First-principles data

At the RPA on RPBE's orbitals, for r2SCAN+rVV10's lowest face level, cubic N4Ti3Zr in Pm-3m shows a RPA surface energy of 1.68 J/m². At the RPA on RPBE's orbitals, for r2SCAN+rVV10's lowest face level, tetragonal AlKNaNi2Rh2Si3 in P4mm shows a RPA surface energy of 0.19 J/m². According to RPA on RPBE's orbitals, for r2SCAN's lowest face, trigonal C2In2Ti3 in P-3m1 has a RPA surface energy of 0.81 J/m². According to RPA on RPBE's orbitals, for r2SCAN's lowest face, tetragonal Ba2Nb4O7 in I4/mmm has a RPA surface energy of 0.72 J/m². At the RPA on RPBE's orbitals, for r2SCAN's lowest face level, TaGa2Al in I-4m2 shows a RPA surface energy of 1.67 J/m². At the RPA on RPBE's orbitals, for r2SCAN's lowest face level, cubic Al3Ti shows a RPA surface energy of 1.12 J/m². At the RPA on RPBE's orbitals, for r2SCAN's lowest face level, cubic O3SrTi shows a RPA surface energy of 1.25 J/m². At the RPA on RPBE's orbitals, for r2SCAN's lowest face level, RuGaAl in I4mm shows a RPA surface energy of 1.84 J/m².